| compound | space group | system | method | remark | result |
|---|---|---|---|---|---|
| ruthenium(10-10) | - | slab thickness = 14.1 Å | PET-OMat-S (machine-learned potential) | - | surface energy γ 2.83 J m⁻² |
| orthorhombic RuNiSnSi(100) | No. 31 | slab thickness = 7.4 Å | DFT (PBE) | - | average DOS within approximately ±0.2 eV of the Fermi level 0.516 states/eV per atom |
| cubic ordered Sc0.75In0.25N | No. 221 | neutral In vacancy, 32-atom host supercell | B3LYP+D3(BJ)-ATM | doubtful | calculated largest eigenvalue gap in the neighborhood of the Fermi level 0.826 eV; net magnetic moment of the simulation cell (spin only) 0.500 Bohr magnetons; max. atomic spin moment m_s 0.058 Bohr magnetons |
| alpha-NaFeO2-type potassium bismuth sulfide(11-20) | - | slab thickness = 6.2 Å | DFT (PBE) | - | surface energy γ 0.50 J m⁻² |